Simulation summary

| formula | space group | functional | min. optical phonon freq. at Γ (imag. as negative) [cm⁻¹] |
|---|---|---|---|
| MoRh | P4/mmm | optB88-vdW | 140.3 |